{"compound": "MgYSc2Zn4", "space_group": "R-3m", "system": "La substituting for Y, 25% La", "method": "r²SCAN+D3(BJ)-ATM+SOC", "electronic DOS in a window of about ±0.4 eV centered on the Fermi energy [states/eV per atom]": 0.586}
{"compound": "SnPb₅Te₆", "space_group": "#12", "method": "DFT (PBEsol)", "volume [Å^3/atom]": 33.1}
{"compound": "ReMoS₃Te", "space_group": "#6", "system": "point defect Liᵢ (q = 0), cell size N_atoms = 24", "method": "r²SCAN+rVV10", "electronic DOS in a window of about ±0.4 eV centered on the Fermi energy [states/eV per atom]": 0.386}
{"compound": "Ca2Ag", "space_group": "Pnma", "system": "neutral Ca interstitial, 24-atom cell", "method": "DFT-LDA", "electronic DOS in a window of about ±0.4 eV centered on the Fermi energy [states/eV per atom]": 0.846}